DFT results

* monoclinic ZrO2 in P21/c, interstitial Zr, charge -1, spin 1/2, about C1 symmetry, nucleus: Zr with 7 O at 2.14 to 2.31 Å and 1 Zr at 2.67 Å, with the most spin: r2SCAN on HSE06 geometries (remark: hardly checked against measurements for such a metal; the orbital term is left out, and may be large; the isotropic part lacks core polarization; in a test radical the isotropic part was over 25% off the all-electron value) ⁹¹Zr anisotropic hyperfine coupling constant b (A∥ = a + 2b) -13.7 MHz